| Formula | Case | Theory | Remark | Result |
|---|---|---|---|---|
| H interstitial near the interface between HfO2/SiO2 and Si0.75Ge0.25(001) strained to Si | 1.6 Å into the amorphous SiO2 from interface 1, the upper (001) face of Si0.75Ge0.25 against SiO2, bonded to 1 O at charge +1, bonded to 1 Si at charge -1, Fermi level at the VBM of Si0.75Ge0.25, against H2 molecules | r²SCAN | one site in one model; not checked against measurements | formation energy for a defect charge of -1 0.77 eV |
| Zr(NEtMe)4 adsorbed on α-cristobalite SiO2(101) with 4.9 single silanols per nm² | molecular adsorbate, areal density 0.61 nm⁻² | ωB97M-V//r2SCAN+rVV10 | the same calculation in r2SCAN+rVV10 missed its lab check; at best metastable, as a reacted form is lower in r2SCAN+rVV10 | adsorption energy (negative if bound) -1.12 eV |